First-principles data

Crystal, Space group, Method, Result
V₃AsP₂, #63, DFT (PBEsol), average nearest-neighbor distance around As (CN = 6) 2.453 angstrom
Ta₄AsP₃, #5, DFT (PBEsol), average nearest-neighbor distance around As (CN = 6) 2.564 angstrom; average nearest-neighbor distance around P (CN = 6) 2.534 angstrom
Ta₅SbAs₃, #8, DFT (PBEsol), average nearest-neighbor distance around As (CN = 6) 2.675 angstrom; average nearest-neighbor distance around Sb (CN = 6) 2.858 angstrom
GaAl5As6, C2/m, DFT (PBE), average nearest-neighbor distance around As (CN = 6) 2.660 angstrom